Simulation summary

| compound | space group | method | result | observed |
|---|---|---|---|---|
| CrVO4-type GaPO₄ | - | DFT (r2SCAN) | density 4.426 g/cm³; mean distance to the nearest neighbour 1.591 Å; lattice constant a 5.191 Å; lattice constant b 7.672 Å; lattice constant c 6.206 Å; mean distance from the P site to its 4 nearest neighbours 1.540 Å | GaPO4 (α-quartz homeotype, P3121): density = 3.57 g/cm³ (single crystal, 298 K) |
| MgAlGaO4 | Imma | hybrid DFT (HSE06) | density 4.442 g/cm³; mean distance to the nearest neighbour 1.934 Å; lattice constant a 5.762 Å; lattice constant b 5.838 Å; lattice constant c 8.223 Å; mean distance from Al to its 6 nearest neighbours 1.927 Å | - |